## an O vacancy near the interface of monoclinic HfO2(001) on amorphous SiO2, 5.9 Å into the monoclinic HfO2 from interface 1
HISS results
remark: one site in one model; shallow levels aren't counted
lowest-formation-energy charge state at the VBM of monoclinic HfO₂: 2 e
most stable charge state with the Fermi level at the conduction-band minimum of monoclinic HfO₂: -2 e